Computed values

ordered ZnS₀.₂₅Te₀.₇₅ in P3m1 | Stillinger-Weber (force field) | elastic stiffness coefficient c44 24.11 GPa | Poisson's ratio (Hill) 0.329 | aggregate compressional wave velocity V_P 4.591 km/s | polycrystalline shear wave velocity 2.318 km/s | Debye temperature from elastic constants 260.8 K
CaGaPdZn in R3m | PET-OMAD-S (machine-learned potential) | elastic stiffness coefficient c44 19.23 GPa | Poisson's ratio (Hill) 0.310 | aggregate compressional wave velocity V_P 3.931 km/s | polycrystalline shear wave velocity 2.061 km/s | Debye temperature from elastic constants 252.5 K
As₃GaIn₅Sb₃ in P3m1 | PBEsol | elastic stiffness coefficient c44 20.66 GPa | Poisson's ratio (Hill) 0.298 | hardness (Vickers, empirical estimate) 3.428 GPa | aggregate compressional wave velocity V_P 3.749 km/s | polycrystalline shear wave velocity 2.011 km/s | Debye temperature from elastic constants 214.2 K
La₂O₂Te in P3̄m1 | SevenNet-l3i5 (machine-learned potential) | elastic stiffness coefficient c44 37.33 GPa | Poisson's ratio (Hill) 0.288 | aggregate compressional wave velocity V_P 4.203 km/s | polycrystalline shear wave velocity 2.293 km/s | Debye temperature from elastic constants 268.4 K
KRhSe2 in P-3m1 | MACE-MPA-0 (machine-learned potential) | elastic stiffness coefficient c44 15.71 GPa | Poisson's ratio (Hill) 0.299 | aggregate compressional wave velocity V_P 3.850 km/s | polycrystalline shear wave velocity 2.060 km/s | Debye temperature from elastic constants 236.7 K
Hf2NbIn in P4/mmm | MACE-MPA-0 (machine-learned potential) | elastic stiffness coefficient c44 69.94 GPa | Poisson's ratio (Hill) 0.322 | aggregate compressional wave velocity V_P 3.935 km/s | polycrystalline shear wave velocity 2.017 km/s | Debye temperature from elastic constants 243.5 K
AsCa₂MgN in P4/mmm | LDA | elastic stiffness coefficient c44 68.08 GPa | Poisson's ratio (Hill) 0.175 | aggregate compressional wave velocity V_P 6.899 km/s | polycrystalline shear wave velocity 4.328 km/s | Debye temperature from elastic constants 537.8 K
GaHfRu₂ in P4/mmm | PET-OMat-S (machine-learned potential) | elastic stiffness coefficient c44 87.27 GPa | Poisson's ratio (Hill) 0.299 | aggregate compressional wave velocity V_P 5.095 km/s | polycrystalline shear wave velocity 2.727 km/s | Debye temperature from elastic constants 364.5 K